{"compound": "corundum (Al2O3)", "system": "Ge atom occupying an Al lattice site paired with interstitial O, charge 0, spin 1/2, about C1 symmetry, nucleus: O with 1 O at 1.85 Å and 3 Al at 1.85 to 2.01 Å, part of the defect and with the most spin", "method": "hybrid DFT (HSE06)", "remark": "this charge is never the stable one", "isotropic hyperfine interaction with the oxygen-17 nucleus [MHz]": -58.6, "anisotropic ¹⁷O hyperfine coupling constant b (A∥ = a + 2b) [MHz]": -91.5, "¹⁷O quadrupole coupling constant [MHz]": -6.63, "asymmetry parameter η": 0.50, "N↑ − N↓ in the atom's Voronoi cell [electrons]": 0.514, "PAW-sphere s spin population of the atom [electrons]": 0.011}
{"compound": "HfO2", "space_group": "Pca21", "system": "Sc on Hf's site next to Si on Hf's site, charge 0, spin 1/2, about C1 symmetry, nucleus: O with 1 Si at 1.86 Å and 2 Hf at 2.09 to 2.21 Å, 2.28 Å from the atom with the most spin", "method": "DD-PBE0 on HSE06 geometries", "remark": "a lower, rearranged state exists; the electron may be partly the host's own", "isotropic hyperfine interaction with the oxygen-17 nucleus [MHz]": -37.1, "anisotropic ¹⁷O hyperfine coupling constant b (A∥ = a + 2b) [MHz]": -31.6, "¹⁷O quadrupole coupling constant [MHz]": -2.93, "N↑ − N↓ in the atom's Voronoi cell [electrons]": 0.185}
{"compound": "monoclinic ZrO2", "space_group": "P2_1/c, no. 14", "system": "La atom occupying a Zr lattice site paired with an Y atom occupying a Zr lattice site, charge -1, spin 1/2, about C1 symmetry, nucleus: O with 1 O at 2.14 Å, 3 Zr at 2.21 to 2.25 Å and 1 Y at 2.48 Å, 2.14 Å from the atom with the most spin", "method": "PBEsol on HSE06 geometries", "remark": "this charge is never the stable one", "isotropic hyperfine interaction with the oxygen-17 nucleus [MHz]": -47.2, "anisotropic ¹⁷O hyperfine coupling constant b (A∥ = a + 2b) [MHz]": -56.9, "¹⁷O quadrupole coupling constant [MHz]": -5.25, "N↑ − N↓ in the atom's Voronoi cell [electrons]": 0.365}